{"formula": "Sn4As3", "sg": "#166", "xc": "r²SCAN", "formation energy from the elements [eV atom⁻¹]": -0.06}